Relaxed structures from a DFT study of Hf(NMe2)4 adsorbed on bare Ag(111)

They can include metastable forms and reference structures, such as a clean host or a free molecule. Learned potentials proposed many of the starting structures, and made any amorphous part.

A slab (Ag64C8H24HfN4), relaxed in r2SCAN+rVV10 with the first 32 atoms held:
101
Lattice="11.5303 0 0 -5.7651 9.9855 0 0 0 31" pbc="T T F"
Ag 0 1.664 5
Ag 2.883 1.664 5
Ag 5.765 1.664 5
Ag 8.648 1.664 5
Ag -1.441 4.161 5
Ag 1.441 4.161 5
Ag 4.324 4.161 5
Ag 7.206 4.161 5
Ag -2.883 6.657 5
Ag 0 6.657 5
Ag 2.883 6.657 5
Ag 5.765 6.657 5
Ag -4.324 9.153 5
Ag -1.441 9.153 5
Ag 1.441 9.153 5
Ag 4.324 9.153 5
Ag 1.441 0.832 7.354
Ag 4.324 0.832 7.354
Ag 7.206 0.832 7.354
Ag 10.089 0.832 7.354
Ag 0 3.329 7.354
Ag 2.883 3.329 7.354
Ag 5.765 3.329 7.354
Ag 8.648 3.329 7.354
Ag -1.441 5.825 7.354
Ag 1.441 5.825 7.354
Ag 4.324 5.825 7.354
Ag 7.206 5.825 7.354
Ag -2.883 8.321 7.354
Ag 0 8.321 7.354
Ag 2.883 8.321 7.354
Ag 5.765 8.321 7.354
Ag 2.868 0.004 9.695
Ag 5.723 0.007 9.696
Ag 8.619 0.014 9.676
Ag 11.504 0.015 9.676
Ag 1.405 2.508 9.667
Ag 4.296 2.513 9.675
Ag 7.187 2.507 9.668
Ag 10.062 2.513 9.674
Ag -0.029 5.032 9.706
Ag 2.855 5.008 9.673
Ag 5.735 5.012 9.674
Ag 8.619 5.032 9.706
Ag 1.392 7.496 9.705
Ag 4.296 7.516 9.667
Ag 7.196 7.497 9.707
Ag -1.47 7.496 9.779
Ag -0.038 1.682 12.027
Ag 2.845 1.699 11.984
Ag 5.737 1.697 11.996
Ag 8.618 1.682 12.027
Ag -1.476 4.16 11.99
Ag 1.423 4.163 11.989
Ag 4.289 4.18 12.028
Ag 7.155 4.164 11.98
Ag 2.87 6.672 11.986
Ag 5.709 6.675 11.995
Ag -4.373 9.189 12.004
Ag 1.423 9.186 11.998
Ag 4.291 9.178 12.027
Ag -1.477 9.179 12.116
Ag -2.933 6.682 12.167
Ag -0.022 6.676 12.169
H 5.892 0.949 14.464
H 3.515 1.54 14.474
H 0.88 4.488 14.472
H 7.006 4.827 14.478
H 8.714 4.429 14.65
H 2.397 6.306 14.62
H 6.264 7.163 14.565
H 1.831 7.97 14.621
H 2.295 0.294 14.731
N -3.255 6.496 14.725
N 0.297 6.514 14.701
H -0.812 4.714 14.878
N -1.473 9.617 14.926
C 7.935 5.111 14.998
C 1.634 6.98 15.039
Hf -1.489 7.568 15.006
H -4.118 8.41 15.013
C 3.27 0.646 15.073
C 0.191 5.107 15.072
C 5.598 0.199 15.219
C 7.174 7.35 15.157
H 0.613 9.418 15.219
H 3.179 0.975 16.12
H 0.436 4.948 16.132
H 7.768 4.944 16.073
H 1.782 7.015 16.13
H 5.612 0.69 16.203
H 6.94 7.192 16.22
H -1.695 5.405 17.044
N -1.539 7.513 17.05
H -1.476 9.561 17.509
C -1.656 6.244 17.742
C -1.522 8.596 18.008
H -0.806 6.068 18.419
H -2.569 6.203 18.355
H -2.426 8.586 18.637
H -0.661 8.523 18.689

A slab (Ag64C8H24HfN4), relaxed in r2SCAN+rVV10 with the first 32 atoms held:
101
Lattice="11.5303 0 0 -5.7651 9.9855 0 0 0 31" pbc="T T F"
Ag 0 1.664 5
Ag 2.883 1.664 5
Ag 5.765 1.664 5
Ag 8.648 1.664 5
Ag -1.441 4.161 5
Ag 1.441 4.161 5
Ag 4.324 4.161 5
Ag 7.206 4.161 5
Ag -2.883 6.657 5
Ag 0 6.657 5
Ag 2.883 6.657 5
Ag 5.765 6.657 5
Ag -4.324 9.153 5
Ag -1.441 9.153 5
Ag 1.441 9.153 5
Ag 4.324 9.153 5
Ag 1.441 0.832 7.354
Ag 4.324 0.832 7.354
Ag 7.206 0.832 7.354
Ag 10.089 0.832 7.354
Ag 0 3.329 7.354
Ag 2.883 3.329 7.354
Ag 5.765 3.329 7.354
Ag 8.648 3.329 7.354
Ag -1.441 5.825 7.354
Ag 1.441 5.825 7.354
Ag 4.324 5.825 7.354
Ag 7.206 5.825 7.354
Ag -2.883 8.321 7.354
Ag 0 8.321 7.354
Ag 2.883 8.321 7.354
Ag 5.765 8.321 7.354
Ag 2.852 0.013 9.665
Ag 5.736 0.016 9.672
Ag 8.619 0.015 9.673
Ag 11.509 0.015 9.666
Ag 1.412 2.534 9.695
Ag 4.296 2.514 9.673
Ag 7.178 2.512 9.682
Ag 10.061 2.511 9.674
Ag -0.02 5.022 9.732
Ag 2.845 5.021 9.731
Ag 5.738 5.009 9.675
Ag 8.619 5.008 9.676
Ag -1.447 7.493 9.706
Ag 4.273 7.492 9.708
Ag 7.176 7.509 9.665
Ag 1.411 7.485 9.75
Ag -0.039 1.674 11.999
Ag 2.854 1.669 11.982
Ag 5.735 1.687 12.029
Ag 8.61 1.686 12.03
Ag -1.494 4.16 11.998
Ag 4.31 4.168 12.004
Ag 7.171 4.174 12.03
Ag -2.939 6.678 11.985
Ag 5.752 6.675 11.998
Ag -4.356 9.173 12.022
Ag -1.485 9.19 11.991
Ag 1.404 9.199 11.993
Ag 4.305 9.192 11.977
Ag 1.411 4.181 12.11
Ag -0.047 6.672 12.17
Ag 2.861 6.673 12.166
H 2.369 1.878 14.461
H -0.046 2.345 14.489
H 4.313 8.667 14.466
H -1.121 8.75 14.493
H -1.831 5.215 14.596
H 5.201 6.384 14.588
H -2.508 6.836 14.602
H 2.583 8.956 14.622
H 3.519 3.192 14.696
N -0.398 6.769 14.704
N 3.151 6.922 14.727
N 1.492 3.737 14.938
H 0.582 8.64 14.901
H 4.131 5.07 15.046
Hf 1.427 5.784 15.011
C -1.705 6.212 15.024
C 3.4 8.328 14.984
C 2.574 2.784 15.058
C -0.391 8.177 15.088
C 4.3 6.144 15.176
C 0.227 3.093 15.252
H -0.593 3.816 15.294
H 2.707 2.458 16.102
H -1.861 6.158 16.113
H -0.649 8.307 16.149
H 3.55 8.52 16.057
H 0.269 2.58 16.224
H 4.516 6.332 16.238
H 1.514 7.957 17.044
N 1.474 5.844 17.056
H 1.526 3.796 17.517
C 1.527 7.119 17.744
C 1.522 4.763 18.015
H 2.442 7.211 18.349
H 0.674 7.249 18.428
H 2.427 4.824 18.639
H 0.661 4.789 18.7

A slab (Ag64C8H24HfN4), relaxed in r2SCAN+rVV10 with the first 32 atoms held:
101
Lattice="11.5303 0 0 -5.7651 9.9855 0 0 0 31" pbc="T T F"
Ag 0 1.664 5
Ag 2.883 1.664 5
Ag 5.765 1.664 5
Ag 8.648 1.664 5
Ag -1.441 4.161 5
Ag 1.441 4.161 5
Ag 4.324 4.161 5
Ag 7.206 4.161 5
Ag -2.883 6.657 5
Ag 0 6.657 5
Ag 2.883 6.657 5
Ag 5.765 6.657 5
Ag -4.324 9.153 5
Ag -1.441 9.153 5
Ag 1.441 9.153 5
Ag 4.324 9.153 5
Ag 1.441 0.832 7.354
Ag 4.324 0.832 7.354
Ag 7.206 0.832 7.354
Ag 10.089 0.832 7.354
Ag 0 3.329 7.354
Ag 2.883 3.329 7.354
Ag 5.765 3.329 7.354
Ag 8.648 3.329 7.354
Ag -1.441 5.825 7.354
Ag 1.441 5.825 7.354
Ag 4.324 5.825 7.354
Ag 7.206 5.825 7.354
Ag -2.883 8.321 7.354
Ag 0 8.321 7.354
Ag 2.883 8.321 7.354
Ag 5.765 8.321 7.354
Ag 2.877 0.004 9.705
Ag 5.73 0.003 9.732
Ag 8.602 0.005 9.695
Ag 11.499 0.021 9.666
Ag 1.411 2.509 9.664
Ag 4.295 2.514 9.676
Ag 7.176 2.512 9.675
Ag 10.067 2.511 9.665
Ag -0.029 5.036 9.708
Ag 2.855 5.01 9.676
Ag 5.737 5.009 9.682
Ag 8.621 5.008 9.673
Ag 1.398 7.508 9.731
Ag 4.298 7.506 9.672
Ag 7.18 7.505 9.672
Ag -1.452 7.516 9.75
Ag -0.033 1.683 12.022
Ag 2.841 1.701 11.998
Ag 5.729 1.707 12.003
Ag 8.625 1.696 11.982
Ag -1.483 4.162 11.991
Ag 1.417 4.158 11.984
Ag 4.296 4.183 12.029
Ag 7.169 4.182 12.03
Ag -2.938 6.66 11.992
Ag 2.877 6.673 11.999
Ag 5.731 6.672 12.03
Ag -4.382 9.175 11.976
Ag 4.301 9.173 12
Ag 1.405 9.175 12.11
Ag -0.02 6.669 12.167
Ag -1.482 9.184 12.168
H 8.671 1.191 14.457
H -1.27 4.697 14.491
H 3.72 8.861 14.488
H -3.939 9.429 14.466
H 3.356 1.36 14.587
H 1.081 4.46 14.602
H 2.142 5.861 14.578
H -3.318 7.788 14.617
H 6.957 1.524 14.699
N 0.079 6.319 14.698
N -1.846 9.302 14.725
H -2.03 6.224 14.907
N 1.741 9.483 14.936
H 5.027 1.094 15.048
C 1.22 5.471 15.015
Hf 0.008 8.392 15.008
C -3.187 8.809 14.982
C 7.787 0.912 15.057
C -1.139 5.616 15.087
C 4.013 0.7 15.176
C 2.934 8.714 15.249
H 2.723 7.641 15.281
H 8.007 1.189 16.1
H -1.115 5.324 16.147
H 1.353 5.371 16.104
H -3.427 8.84 16.055
H 3.74 0.792 16.237
H 3.353 9.002 16.223
H -1.912 7.365 17.04
N -0.069 8.399 17.052
H 1.67 9.482 17.515
C -1.197 7.801 17.74
C 0.835 8.992 18.012
H -1.74 8.545 18.343
H -0.879 7.001 18.426
H 0.323 9.746 18.63
H 1.245 8.24 18.704

A slab (Ag64C8H24HfN4), relaxed in r2SCAN+rVV10 with the first 32 atoms held:
101
Lattice="11.5303 0 0 -5.7651 9.9855 0 0 0 31" pbc="T T F"
Ag 0 1.664 5
Ag 2.883 1.664 5
Ag 5.765 1.664 5
Ag 8.648 1.664 5
Ag -1.441 4.161 5
Ag 1.441 4.161 5
Ag 4.324 4.161 5
Ag 7.206 4.161 5
Ag -2.883 6.657 5
Ag 0 6.657 5
Ag 2.883 6.657 5
Ag 5.765 6.657 5
Ag -4.324 9.153 5
Ag -1.441 9.153 5
Ag 1.441 9.153 5
Ag 4.324 9.153 5
Ag 1.441 0.832 7.354
Ag 4.324 0.832 7.354
Ag 7.206 0.832 7.354
Ag 10.089 0.832 7.354
Ag 0 3.329 7.354
Ag 2.883 3.329 7.354
Ag 5.765 3.329 7.354
Ag 8.648 3.329 7.354
Ag -1.441 5.825 7.354
Ag 1.441 5.825 7.354
Ag 4.324 5.825 7.354
Ag 7.206 5.825 7.354
Ag -2.883 8.321 7.354
Ag 0 8.321 7.354
Ag 2.883 8.321 7.354
Ag 5.765 8.321 7.354
Ag 2.854 0.017 9.676
Ag 5.736 0.015 9.675
Ag 8.625 0.014 9.665
Ag 11.5 0.012 9.664
Ag 1.414 2.513 9.676
Ag 4.296 2.512 9.682
Ag 7.18 2.511 9.673
Ag 10.06 2.539 9.708
Ag -0.043 5.011 9.732
Ag 2.856 5.009 9.672
Ag 5.738 5.008 9.672
Ag -1.476 7.492 9.732
Ag 1.395 7.494 9.696
Ag 4.293 7.509 9.666
Ag 7.201 7.493 9.705
Ag -2.893 5.019 9.75
Ag -0.024 1.66 11.984
Ag 2.855 1.685 12.029
Ag 5.728 1.684 12.03
Ag 8.605 1.664 11.99
Ag 1.436 4.175 11.999
Ag 4.29 4.174 12.03
Ag 7.151 4.164 11.993
Ag 2.861 6.675 11.999
Ag 5.708 6.678 11.976
Ag -4.365 9.189 11.998
Ag -1.476 9.195 12.003
Ag 1.418 9.184 11.984
Ag 4.292 9.171 12.022
Ag -0.036 6.677 12.111
Ag -1.462 4.171 12.167
Ag -2.921 6.687 12.168
H 8.793 2.205 14.487
H 2.283 6.334 14.487
H 6.159 6.957 14.461
H 1.484 8.653 14.463
H -0.386 1.946 14.6
H 0.687 3.339 14.576
H 6.765 5.31 14.622
H -3.829 8.859 14.585
N -1.372 3.813 14.695
N -3.28 6.812 14.725
H -0.226 8.998 14.707
H 8.049 3.74 14.905
N 0.308 6.967 14.937
C -0.238 2.957 15.013
Hf -1.433 5.887 15.008
C 6.904 6.332 14.982
H -2.159 8.582 15.042
C 8.934 3.122 15.084
C 0.599 8.379 15.063
C 1.496 6.188 15.246
C -3.175 8.196 15.174
H 1.279 5.116 15.274
H 8.955 2.831 16.144
H -0.106 2.855 16.102
H 6.662 6.37 16.055
H 0.821 8.65 16.107
H 1.916 6.469 16.222
H -3.445 8.292 16.236
H 8.162 4.881 17.037
N -1.512 5.891 17.053
H 0.242 6.95 17.52
C -2.65 5.309 17.738
C -0.599 6.467 18.014
H -3.185 6.061 18.339
H -2.344 4.506 18.426
H -1.101 7.223 18.638
H -0.198 5.706 18.701

A slab (Ag64C8H24HfN4), relaxed in rev-vdW-DF2 with the first 32 atoms held:
101
Lattice="11.6167 0 0 -5.8084 10.0604 0 0 0 31.2325" pbc="T T F"
Ag 0 1.676 5.037
Ag 2.905 1.676 5.037
Ag 5.808 1.676 5.037
Ag 8.713 1.676 5.037
Ag -1.452 4.192 5.037
Ag 1.452 4.192 5.037
Ag 4.356 4.192 5.037
Ag 7.26 4.192 5.037
Ag -2.905 6.707 5.037
Ag 0 6.707 5.037
Ag 2.905 6.707 5.037
Ag 5.808 6.707 5.037
Ag -4.356 9.222 5.037
Ag -1.452 9.222 5.037
Ag 1.452 9.222 5.037
Ag 4.356 9.222 5.037
Ag 1.452 0.838 7.409
Ag 4.356 0.838 7.409
Ag 7.26 0.838 7.409
Ag 10.165 0.838 7.409
Ag 0 3.354 7.409
Ag 2.905 3.354 7.409
Ag 5.808 3.354 7.409
Ag 8.713 3.354 7.409
Ag -1.452 5.869 7.409
Ag 1.452 5.869 7.409
Ag 4.356 5.869 7.409
Ag 7.26 5.869 7.409
Ag -2.905 8.383 7.409
Ag 0 8.383 7.409
Ag 2.905 8.383 7.409
Ag 5.808 8.383 7.409
Ag 2.878 0.017 9.748
Ag 5.781 0.016 9.747
Ag 8.692 0.013 9.738
Ag 11.587 0.012 9.736
Ag 1.427 2.531 9.748
Ag 7.235 2.531 9.745
Ag 2.879 5.046 9.745
Ag 5.783 5.045 9.745
Ag 4.327 7.565 9.739
Ag 4.33 2.531 9.756
Ag -1.479 2.56 9.781
Ag -0.043 5.048 9.804
Ag -2.912 5.059 9.828
Ag -4.358 7.547 9.78
Ag -1.486 7.546 9.806
Ag 1.407 7.549 9.768
Ag -0.023 1.675 12.075
Ag 2.878 1.698 12.122
Ag 5.775 1.696 12.123
Ag 8.674 1.677 12.079
Ag 1.445 4.205 12.091
Ag 4.325 4.206 12.123
Ag 7.209 4.197 12.085
Ag 2.883 6.725 12.09
Ag 5.754 6.728 12.069
Ag 1.431 9.249 12.076
Ag 4.326 9.239 12.116
Ag -4.396 9.258 12.085
Ag -1.482 9.262 12.092
Ag -0.035 6.722 12.206
Ag -1.473 4.205 12.28
Ag -2.938 6.74 12.283
H 8.982 2.137 14.626
H 2.356 6.581 14.627
H 6.238 6.856 14.603
H 1.326 8.798 14.584
H -0.278 2.049 14.742
H -4.066 8.865 14.749
H 0.701 3.519 14.797
H 6.98 5.262 14.82
N -1.399 3.849 14.874
N -3.272 6.893 14.874
H 8.103 3.623 15.014
H -0.394 8.993 14.973
C 7.036 6.31 15.149
N 0.33 7.002 15.123
H -2.33 8.793 15.073
C -0.213 3.058 15.197
C 9.03 3.07 15.225
Hf -1.428 5.933 15.171
C -3.285 8.295 15.294
C 0.512 8.438 15.252
H 1.475 5.227 15.368
C 1.589 6.32 15.389
H 6.789 6.364 16.229
H 9.039 2.778 16.294
H -0.103 2.927 16.294
H 0.794 8.717 16.288
H 1.996 6.603 16.38
H -3.489 8.384 16.38
H 8.282 4.841 17.213
N -1.508 5.927 17.226
H 0.237 7.023 17.691
C -2.618 5.289 17.916
C -0.601 6.522 18.189
H -3.178 6.015 18.542
H -2.269 4.482 18.592
H -1.12 7.272 18.821
H -0.183 5.759 18.879

A slab (Ag64C8H24HfN4), relaxed in vdW-DF2 with the first 32 atoms held:
101
Lattice="12.2405 0 0 -6.1203 10.6006 0 0 0 32.9096" pbc="T T F"
Ag 0 1.767 5.308
Ag 3.061 1.767 5.308
Ag 6.12 1.767 5.308
Ag 9.181 1.767 5.308
Ag -1.53 4.417 5.308
Ag 1.53 4.417 5.308
Ag 4.59 4.417 5.308
Ag 7.65 4.417 5.308
Ag -3.061 7.067 5.308
Ag 0 7.067 5.308
Ag 3.061 7.067 5.308
Ag 6.12 7.067 5.308
Ag -4.59 9.717 5.308
Ag -1.53 9.717 5.308
Ag 1.53 9.717 5.308
Ag 4.59 9.717 5.308
Ag 1.53 0.883 7.807
Ag 4.59 0.883 7.807
Ag 7.65 0.883 7.807
Ag 10.71 0.883 7.807
Ag 0 3.534 7.807
Ag 3.061 3.534 7.807
Ag 6.12 3.534 7.807
Ag 9.181 3.534 7.807
Ag -1.53 6.184 7.807
Ag 1.53 6.184 7.807
Ag 4.59 6.184 7.807
Ag 7.65 6.184 7.807
Ag -3.061 8.834 7.807
Ag 0 8.834 7.807
Ag 3.061 8.834 7.807
Ag 6.12 8.834 7.807
Ag 3.047 0.007 10.28
Ag 6.111 0.005 10.282
Ag 9.179 0.006 10.279
Ag 7.644 2.65 10.277
Ag -1.541 2.674 10.31
Ag 1.522 2.653 10.279
Ag 4.581 2.654 10.289
Ag -3.058 5.315 10.326
Ag -0.02 5.301 10.311
Ag 3.056 5.308 10.276
Ag 6.112 5.305 10.278
Ag -4.582 7.948 10.307
Ag -1.541 7.948 10.311
Ag 1.512 7.947 10.295
Ag 4.578 7.96 10.278
Ag 6.111 10.598 10.277
Ag -0.001 1.752 12.762
Ag 3.057 1.77 12.806
Ag 6.114 1.769 12.806
Ag 9.173 1.76 12.796
Ag 1.546 4.418 12.761
Ag 4.585 4.417 12.805
Ag 7.635 4.4 12.754
Ag -0.008 7.053 12.831
Ag 3.06 7.068 12.795
Ag 6.1 7.077 12.756
Ag -4.598 9.724 12.8
Ag -1.542 9.737 12.769
Ag 1.536 9.726 12.761
Ag 4.586 9.718 12.808
Ag -1.542 4.428 12.896
Ag -3.043 7.08 12.893
H 6.844 6.777 15.403
H 0.956 9.176 15.415
H -0.101 2.508 15.461
H 9.692 2.431 15.699
H 7.702 5.261 15.661
H 2.192 6.996 15.659
H -4.212 8.94 15.741
H 0.771 4.008 15.751
H -0.741 9.26 15.878
C -0.048 3.388 16.12
N -1.322 4.129 16.116
C 7.571 6.27 16.056
N -3.39 6.998 16.093
C 0.226 8.847 16.169
N 0.173 7.378 16.256
C 9.814 3.211 16.465
H 8.863 3.743 16.537
C 1.52 6.831 16.514
C -3.625 8.4 16.498
Hf -1.502 6.184 16.551
H -2.682 8.939 16.622
H 1.48 5.755 16.701
H 0.208 3.027 17.129
H 7.114 6.202 17.057
H 0.524 9.292 17.131
H 9.998 2.71 17.428
H 1.976 7.307 17.395
H -4.17 8.453 17.453
N -1.573 6.231 18.631
H 8.867 5.098 18.658
H 0.16 7.377 19.032
C -2.67 5.566 19.353
C -0.641 6.87 19.569
H -2.295 4.778 20.024
H -3.238 6.28 19.967
H -0.185 6.134 20.25
H -1.154 7.615 20.197

A slab (Ag64), relaxed in rev-vdW-DF2 with the first 32 atoms held:
64
Lattice="11.6167 0 0 -5.8084 10.0604 0 0 0 31.2325" pbc="T T F"
Ag 0 1.676 5.037
Ag 2.905 1.676 5.037
Ag 5.808 1.676 5.037
Ag 8.713 1.676 5.037
Ag -1.452 4.192 5.037
Ag 1.452 4.192 5.037
Ag 4.356 4.192 5.037
Ag 7.26 4.192 5.037
Ag -2.905 6.707 5.037
Ag 0 6.707 5.037
Ag 2.905 6.707 5.037
Ag 5.808 6.707 5.037
Ag -4.356 9.222 5.037
Ag -1.452 9.222 5.037
Ag 1.452 9.222 5.037
Ag 4.356 9.222 5.037
Ag 1.452 0.838 7.409
Ag 4.356 0.838 7.409
Ag 7.26 0.838 7.409
Ag 10.165 0.838 7.409
Ag 0 3.354 7.409
Ag 2.905 3.354 7.409
Ag 5.808 3.354 7.409
Ag 8.713 3.354 7.409
Ag -1.452 5.869 7.409
Ag 1.452 5.869 7.409
Ag 4.356 5.869 7.409
Ag 7.26 5.869 7.409
Ag -2.905 8.383 7.409
Ag 0 8.383 7.409
Ag 2.905 8.383 7.409
Ag 5.808 8.383 7.409
Ag 2.889 0.008 9.766
Ag 5.793 0.008 9.766
Ag 8.697 0.008 9.766
Ag 11.601 0.009 9.766
Ag 1.437 2.524 9.766
Ag 4.341 2.524 9.766
Ag 7.246 2.523 9.766
Ag 10.15 2.524 9.766
Ag -0.015 5.039 9.766
Ag 2.889 5.039 9.766
Ag 5.793 5.039 9.766
Ag 8.697 5.039 9.766
Ag -1.467 7.554 9.766
Ag 1.437 7.553 9.766
Ag 4.341 7.554 9.766
Ag 7.245 7.554 9.766
Ag -0.017 1.687 12.128
Ag 2.887 1.686 12.127
Ag 5.792 1.686 12.127
Ag 8.695 1.686 12.127
Ag -1.469 4.202 12.128
Ag 1.435 4.202 12.127
Ag 4.339 4.201 12.128
Ag 7.244 4.201 12.127
Ag -2.922 6.717 12.128
Ag -0.017 6.717 12.128
Ag 2.887 6.717 12.128
Ag 5.791 6.716 12.128
Ag -4.374 9.232 12.128
Ag -1.47 9.232 12.128
Ag 1.435 9.232 12.128
Ag 4.339 9.232 12.128

A slab (Ag64), relaxed in vdW-DF2 with the first 32 atoms held:
64
Lattice="12.2405 0 0 -6.1203 10.6006 0 0 0 32.9096" pbc="T T F"
Ag 0 1.767 5.308
Ag 3.061 1.767 5.308
Ag 6.12 1.767 5.308
Ag 9.181 1.767 5.308
Ag -1.53 4.417 5.308
Ag 1.53 4.417 5.308
Ag 4.59 4.417 5.308
Ag 7.65 4.417 5.308
Ag -3.061 7.067 5.308
Ag 0 7.067 5.308
Ag 3.061 7.067 5.308
Ag 6.12 7.067 5.308
Ag -4.59 9.717 5.308
Ag -1.53 9.717 5.308
Ag 1.53 9.717 5.308
Ag 4.59 9.717 5.308
Ag 1.53 0.883 7.807
Ag 4.59 0.883 7.807
Ag 7.65 0.883 7.807
Ag 10.71 0.883 7.807
Ag 0 3.534 7.807
Ag 3.061 3.534 7.807
Ag 6.12 3.534 7.807
Ag 9.181 3.534 7.807
Ag -1.53 6.184 7.807
Ag 1.53 6.184 7.807
Ag 4.59 6.184 7.807
Ag 7.65 6.184 7.807
Ag -3.061 8.834 7.807
Ag 0 8.834 7.807
Ag 3.061 8.834 7.807
Ag 6.12 8.834 7.807
Ag 3.046 0.007 10.293
Ag 6.107 0.007 10.293
Ag 9.167 0.007 10.293
Ag 12.227 0.008 10.293
Ag 1.517 2.658 10.293
Ag 4.577 2.658 10.293
Ag 7.637 2.657 10.293
Ag 10.697 2.658 10.293
Ag -0.014 5.308 10.292
Ag 3.047 5.308 10.293
Ag 6.107 5.308 10.292
Ag 9.167 5.308 10.293
Ag -1.543 7.958 10.293
Ag 1.516 7.958 10.293
Ag 4.577 7.958 10.293
Ag 7.637 7.958 10.293
Ag -0.014 1.775 12.792
Ag 3.046 1.774 12.792
Ag 6.107 1.774 12.792
Ag 9.167 1.774 12.792
Ag -1.544 4.425 12.792
Ag 1.516 4.425 12.791
Ag 4.576 4.424 12.792
Ag 7.637 4.424 12.791
Ag -3.074 7.075 12.792
Ag -0.014 7.075 12.792
Ag 3.046 7.075 12.792
Ag 6.106 7.074 12.792
Ag -4.604 9.725 12.792
Ag -1.544 9.725 12.792
Ag 1.516 9.725 12.792
Ag 4.576 9.725 12.792
